Computed values

## TaSbO5 (space group P4/nmm)
HISS+SOC results
computed band-gap energy: 5.18 eV